Task: estimate the r2SCAN ΔSCF result for Al on Si's site next to O on N's site in Si2N2O (Cmc21) (charge 0, atom: O with 2 Si at 1.72 to 1.73 Å and 1 Al at 1.88 Å, part of the defect) (remark: such values missed their lab check).
Answer: O 1s core-level shift relative to the perfect crystal 1.73 eV, initial-state contribution to the O 1s core-level shift relative to the perfect crystal 1.77 eV and final-state relaxation contribution to the O 1s BE shift from the perfect-lattice value -0.04 eV

Task: estimate the HSE06 on r2SCAN geometries result for an O atom (bonded to 1 In and 3 Zn; 3.85 Å from the defect) at interstitial H (charge -1; as H on metal; nearest metals Zn at 1.6 Å, Zn at 1.7 Å, Zn at 2.8 Å, Zn at 3.1 Å and Zn at 3.2 Å) in a-InZnO (In:Zn = 1:3) (remark: such values missed their lab check; a learned potential made the glass; usually not the lowest form at this charge; includes a lasting rearrangement of the glass).
Answer: ¹⁷O C_Q 2.11 MHz